formula; method; algebraically smaller principal coherency strain vs the film's own bcc (110) (tensile positive, compressive negative) [%]; ε_max, principal misfit strain referenced to the film's own bcc (110) (tensile positive) [%]; equi-biaxial in-plane strain referenced to volume-matched fcc (111) (positive = tensile) [%]
Ir(111) substrate with a pseudomorphic V coating; r2SCAN+rVV10; -8.9; 11.6; 2.3